DFT results

* Hg₅ZnS₂Te₄ [P3m1], -1% uniaxial strain along [1-100]: Stillinger-Weber (force field) energy relative to the unstrained cell 0.408 meV/atom, uniaxial stress, positive in tension -0.432 GPa
* Sc₄PAsBi₂ [Imma], C2/m order with 46% unlike pairs: PBEsol energy relative to the P2/m order with 46% unlike pairs 6.574 meV/atom
* CsCl-type CoSi [Pm3̄m], -1% uniaxial strain along [111]: PET-OMat-S (machine-learned potential) energy relative to the unstrained cell 0.793 meV/atom, uniaxial stress, positive in tension -2.356 GPa
* Ti₂CrPt₉ [P4/mmm], -1% biaxial strain in the (110) plane: MACE-MPA-0 (machine-learned potential) volume 15.2 Å³/atom